Computed values

We ran hybrid DFT (HSE06) on Mn substituting for Ge in rutile GeO2 (charge -1, spin 2, about D2h symmetry, nucleus: Ge with 6 O at 1.87 to 1.93 Å, 3.41 Å from the atom with the most spin, mean of 4 alike) and found that its nuclear quadrupole coupling constant C_Q of ⁷³Ge is 13.6 MHz, its EFG asymmetry parameter η is 0.11, its spin-up minus spin-down electron count in the atom's Voronoi cell is 0.002 electrons, its s contribution to the site's PAW-sphere spin magnetisation is 0.001 electrons and its p-orbital spin population in the atom's PAW sphere is 0.001 electrons.